Calculated properties

RbNaH2O2 (Pm), (001) plane strained biaxially by +2%
functional: SevenNet-0 (machine-learned potential)
frequency of the lowest Γ-point optical mode (negative values denote imaginary frequencies): 60.30 1/cm

wurtzite GaAs (P63mc)
functional: r2SCAN
frequency of the lowest Γ-point optical mode (negative values denote imaginary frequencies): 60.31 1/cm

Mo2Se3Te (P3m1)
functional: optB88-vdW
frequency of the lowest Γ-point optical mode (negative values denote imaginary frequencies): 19.88 1/cm

Ga4PAs3 (Amm2), on the lattice of In4PAs3
functional: GFN1-xTB (tight binding)
frequency of the lowest Γ-point optical mode (negative values denote imaginary frequencies): 58.12 1/cm

nickel monosilicide (NiSi) (Pmmn), -2.25% strain applied along the [100] axis
functional: PBEsol
frequency of the lowest Γ-point optical mode (negative values denote imaginary frequencies): 174.1 1/cm

CdHgTe2 (P3m1), -3% uniaxial strain along [11-20]
functional: LDA
frequency of the lowest Γ-point optical mode (negative values denote imaginary frequencies): 23.11 1/cm

VRuSi (F-43m)
functional: LDA
frequency of the lowest Γ-point optical mode (negative values denote imaginary frequencies): 207.5 1/cm

In4Al2P3As3 (Pmm2)
functional: PBEsol
frequency of the lowest Γ-point optical mode (negative values denote imaginary frequencies): 41.67 1/cm

BiSbSeTe2, sheet
functional: PBE
frequency of the lowest Γ-point optical mode (negative values denote imaginary frequencies): 35.47 1/cm

α-germanium monotelluride, (0001) plane strained biaxially by +2.25%
functional: LDA
frequency of the lowest Γ-point optical mode (negative values denote imaginary frequencies): 31.47 1/cm

wurtzite GaSb (P63mc), +0.5% biaxial strain in the (0001) plane
functional: r2SCAN
frequency of the lowest Γ-point optical mode (negative values denote imaginary frequencies): 42.46 1/cm

high quartz (silicon dioxide), uniaxial strain ∥ [0001]: +1%, transverse dimensions constant
functional: PBE
remark: doubtful
frequency of the lowest Γ-point optical mode (negative values denote imaginary frequencies): -25.77 1/cm

cubic perovskite CsCaF3 (Pm-3m)
functional: PET-OMat-S (machine-learned potential)
frequency of the lowest Γ-point optical mode (negative values denote imaginary frequencies): 86.18 1/cm

TaMoO4 (P-421m)
functional: PET-OMat-S (machine-learned potential)
remark: doubtful: it relaxed to a cell whose proportions differ from the given one's by over 8%
frequency of the lowest Γ-point optical mode (negative values denote imaginary frequencies): 126.1 1/cm

TlInAsCl (Fmmm)
functional: LDA
frequency of the lowest Γ-point optical mode (negative values denote imaginary frequencies): 29.87 1/cm

Al4SbPAs2 (Pm)
functional: PET-MAD-S 1.6 (machine-learned potential)
frequency of the lowest Γ-point optical mode (negative values denote imaginary frequencies): 59.14 1/cm

zircon-type ScPO4 (I41/amd), +1% biaxial strain in the (001) plane
functional: PBEsol
frequency of the lowest Γ-point optical mode (negative values denote imaginary frequencies): 125.7 1/cm
average high-frequency dielectric constant: 3.818
mean long-wavelength refractive index: 1.954
birefringence n∥ − n⊥ relative to the optic axis: 0.152

W2MoO9 (Cmmm)
functional: PET-OMAD-S (machine-learned potential)
frequency of the lowest Γ-point optical mode (negative values denote imaginary frequencies): -305.9 1/cm

bismuth antimonide (BiSb) (R3m), +4.5% strain applied along the [0001] axis
functional: MACE-MPA-0 (machine-learned potential)
remark: doubtful: it relaxed to a cell whose proportions differ from the given one's by over 8%
frequency of the lowest Γ-point optical mode (negative values denote imaginary frequencies): 110.1 1/cm

calcite-type AlBO3 (R-3c)
functional: PBEsol
frequency of the lowest Γ-point optical mode (negative values denote imaginary frequencies): 312.0 1/cm

Zr4TiO10 (Immm)
functional: rigid-ion Morse (force field)
frequency of the lowest Γ-point optical mode (negative values denote imaginary frequencies): -94.72 1/cm

WMo2N3 (P-6m2)
functional: PET-MAD-S 1.6 (machine-learned potential)
frequency of the lowest Γ-point optical mode (negative values denote imaginary frequencies): 75.94 1/cm

NbHf3O8 (P2/m)
functional: PET-OMat-S (machine-learned potential)
frequency of the lowest Γ-point optical mode (negative values denote imaginary frequencies): 71.22 1/cm

TaNbN2 (P-6m2)
functional: PBE
frequency of the lowest Γ-point optical mode (negative values denote imaginary frequencies): 178.0 1/cm